Computed values

formula & symmetry & system & functional & remark & result \\
\hline
Rh2 Si1 & Pnma, No. 62 & Si lattice sites left vacant at random, Si-site fraction 19%, overall site fraction 6.2/100 & GGA-PBEsol & the perfect host distorts too & ρ_calc 10.1 g/cm^3; volume dilatation referred to a perfect lattice of as many sites (uncertain by no less than 0.5 percentage points) -3.4 % \\
NiCl(g) + e⁻ → Ni(g) + Cl⁻(g) & - & - & CCSD(T)//ωB97X-D3(BJ) & not checked against measurements & thermodynamic threshold (T = 0 K) 0.27 eV \\
gaseous AgI & - & name: silver monoiodide & PBE0-D3(BJ)//ωB97X-D3(BJ) & includes a large, rough spin-orbit shift & IP_vert 8.68 eV \\
bare, unpassivated (0001) surface of the α polymorph of Al2O3 & - & surface O atom (bonded to 2 Al, and to Si of the adsorbate; 0.4 Å above the adsorbate-free surface's top heavy atom) beside reacted SiMe3(OMe) (split into C3H9OSi (on Al and O) and CH3 (on Al)), coverage 0.73 × 10¹⁴ cm⁻² & HSE06 ΔSCF on r2SCAN+rVV10 geometries & its lab check passed, but had no case like this; other products may be lower & oxygen 1s ionisation energy referred to the adsorbate-free surface's vacuum level after calibration against a single measured line 536.60 eV; O 1s core-level shift with respect to the substrate line 1.36 eV \\
amorphous Sc2O3 & - & reaction Sc-O + H2O → Sc-OH + H-O of one molecule with one Sc-O bond, at one 2.02 Å bond picked for a low transition state, with the attacked Sc bonded to 6 O, and the leaving O to 3 Sc at angles of 98° and 123° to the bond, at the transition state & r2SCAN+rVV10 & a learned potential made the glass; other bonds change too; the attacked bond doesn't fully break & Bader charge on the attacked Sc atom 2.07 e; AIM charge on the departing oxygen atom -1.34 e; partial charge (Bader) on the molecule's O -1.36 e; Bader charge on the transferred H atom 0.63 e \\
clean C54-TiSi2(001) slab & - & C atom (bonded to 3 F and C; C-F 1.32 to 1.41 Å, C-C 1.52 Å) of intact adsorbed hexafluoroacetylacetone (enol), coverage 0.64 × 10¹⁴ cm⁻² & RPBE ΔSCF on r2SCAN+rVV10 geometries & not checked against measurements; the thin slab distorts; the surface is metastable, as it has a lower form & core-level C 1s binding-energy shift (relative to C bonded to 3 F and C in gaseous Hhfac, 1.34, 1.34, 1.34 and 1.52 Å from its heavy neighbours, after adding the adsorbate-free surface's work function) -3.10 eV \\
Cu & Fm-3m, No. 225 & Cl_Cu–S_Cu defect pair, 108-atom host supercell & PBEsol on rescaled r2SCAN geometries & the same calculation in r2SCAN missed its lab check on indium's pairs in Cu and Ag; the two sharing one site, which wasn't tried, may be lower; the interaction reaches far, so further shells and periodic images may matter & binding energy Eb in the most energetically favorable arrangement identified (positive values indicate attraction) 0.412 eV \\
anatase TiO2 supercell of 8 formula units with 1 Al and 1 V substituting for Ti & - & lowest-energy configuration found, relaxed to zero stress, space group P2, parent anatase axes with a ≤ b, single domain at 0 K and constant strain & r2SCAN+rVV10 with PBEsol's Born charges and ε∞ & this method missed its lab check; functionals disagree on whether it's polar; the cell is polar, so this may be a frozen ferroelectric's response & smallest eigenvalue of the static dielectric tensor 30.7; middle eigenvalue of the static dielectric tensor 54.8; largest eigenvalue of the static dielectric tensor 81.3 \\
gaseous BBr3(thf) & - & name: tribromo(tetrahydrofuran)boron & binary-encounter-Bethe (BEB) theory on Hartree-Fock orbitals with an ωB97M-V threshold & not checked against measurements & total electron-impact ionization cross section at the peak 24.3 Å²; electron ionization (EI) cross-section peak energy 70 eV \\
amorphous MoO3 with 4.1 OH/nm² (model of the native oxide on Mo) & - & reaction SiMe2(NMe2)2 → SiMe2(NMe2)* + NMe2* (SiMe2(NMe2)2 = bis(dimethylamino)dimethylsilane), simulation cell cross-section 1.46 nm² & optB88-vdW//r2SCAN+rVV10 & r2SCAN+rVV10 missed its lab check on barriers; a structure isn't fully relaxed; one patch of a glass that a learned potential made & apparent activation energy relative to the separated reactants -0.19 eV \\
hexagonal layered AlN with the atomic layers fixed flat & - & +3% biaxial strain relative to the wurtzite phase's (0001) plane & r²SCAN & not checked against measurements & energy relative to the wz film 221.2 meV per formula unit \\
amorphous Si3N4, surface groups: 4.3 NH2/nm² + 4.3 NH/nm² & - & reaction N-H* + ZrCl4 → N-ZrCl3* + HCl, simulation cell cross-section 1.16 nm² & HSE06-D3(BJ)//r2SCAN+rVV10 & not checked against measurements; its edge-sharing tetrahedra may be unusually reactive; one patch of a glass that a learned potential made; the slab has a lower form & reaction energy from the separated reactants to the adsorbed products -1.22 eV; reaction energy to the fully separated products, referenced to the separated reactants -0.75 eV; by-product desorption energy 0.47 eV \\